| Crystal | Symmetry | System | Method | Remark | Result |
|---|---|---|---|---|---|
| Sn4Ge3Si5 | Pm | Pb substituting for Sn (next to 2 Si and 2 Sn), 1 in 8 | HSE06 | doubtful: it includes the strain energy of another functional's geometry | energy of substitution 0.6 eV |
| Cu<sub>4</sub>Zn<sub>2</sub>SiGeS<sub>8</sub> | Amm2, #38 | - | LDA | doubtful: it includes the strain energy of another functional's geometry | mixing energy relative to Cu<sub>2</sub>ZnGeS<sub>4</sub> and Cu<sub>2</sub>ZnSiS<sub>4</sub> in the I-42m structure 1.495 meV atom⁻¹ |
| ordered Ta<sub>0.8</sub>Nb<sub>0.2</sub>C | I4/m, #87 | (001) surface plane, 8.9 Å thin film | r2SCAN | - | mean nearest-neighbour (NN) spacing 2.129 angstrom; distance between the top and bottom atomic planes of the slab 6.828 angstrom; minimum nearest-neighbour distance 2.036 angstrom |
| MgAg<sub>2</sub>Cu intermetallic | Fm-3m, #225 | (110) surface plane, 11.1 Å thin film | SOGGA | - | workfunction 4.3 eV |
| SrMgAu<sub>5</sub> intermetallic | I-4m2, #119 | - | PBEsol | - | DOS near E<sub>F</sub> (about ±0.4 eV) 0.342 states/eV per atom |
| FrTlCl3 | - | (110) film, about 8 Å thick | mBEEF | - | E<sub>vac</sub> − E<sub>CBM</sub> 4.7 eV |
| Ga<sub>4</sub>AlP<sub>4</sub>As | I-4m2, #119 | - | rSCAN | - | theoretical widest gap in the density of states around E<sub>F</sub> 1.747 eV; theoretical energy gap between occupied and unoccupied states 1.747 eV |
| Ca<sub>2</sub>MgRh<sub>4</sub>As<sub>3</sub> (calcium magnesium rhodium arsenide) | P-4m2, #115 | - | HSEsol | - | DOS near E<sub>F</sub> (about ±0.4 eV) 0.396 states/eV per atom |